We ran PBEsol on ZnIn2Se4 (zinc indium selenide) (space group P-42m, No. 111) and found that its Hill shear modulus is 20.36 GPa, its E_VRH is 51.95 GPa, its elastic constant C11 is 54.76 GPa, its elastic constant C12 is 30.36 GPa, its elastic constant C13 is 30.80 GPa and its elastic constant C33 is 54.15 GPa.

We ran PET-OMat-S (machine-learned potential) on Cu2GeSeTe2 (space group Imm2, No. 44) and found that its Hill shear modulus is 19.76 GPa, its E_VRH is 52.65 GPa, its ν (Hill average) is 0.332, its isotropic aggregate VP is 3.697 km s⁻¹, its transverse sound velocity vt of the polycrystalline aggregate is 1.855 km s⁻¹ and its elastic Debye temperature θD is 209.8 K.

We ran PET-OMat-S (machine-learned potential) on BaCuZn2 (space group R3m, No. 160) and found that its Hill shear modulus is 13.48 GPa, its E_VRH is 36.33 GPa, its elastic constant C11 is 82.89 GPa, its elastic constant C12 is 36.52 GPa, its elastic constant C13 is 16.50 GPa and its elastic constant C33 is 61.73 GPa.

We ran HISS on FrAgSnCl2F4 (space group C2, No. 5) and found that its Hill shear modulus is 5.84 GPa, its E_VRH is 15.47 GPa, its highest Γ-point phonon frequency of the simulation cell is 550.9 1/cm, its ΔE_mix vs. P312 FrAgSnF6 and P312 FrAgSnCl6 is -11.34 meV atom⁻¹, its ν (Hill average) is 0.324 and its isotropic aggregate VP is 2.307 km s⁻¹.